Calculated properties

Formula	Space group	Theory	Result
ordered GaSb$_{0.25}$P$_{0.75}$	P$\bar{4}$3m	r²SCAN	highest Γ-point phonon frequency of the simulation cell 341.7 cm^-1
ordered Hf$_{0.5}$Ti$_{0.5}$O$_2$	I$\bar{4}$m2	GGA-PBEsol	highest Γ-point phonon frequency of the simulation cell 856.0 cm^-1
half-Heusler ScPtBi	-	GGA-PBEsol	highest Γ-point phonon frequency of the simulation cell 226.1 cm^-1
zinc-blende SiGe	F-43m	MACE-MPA-0 (machine-learned potential)	highest Γ-point phonon frequency of the simulation cell 315.1 cm^-1; alloy formation energy referenced to the Fd$\bar{3}$m phases of germanium and silicon 27.19 meV per atom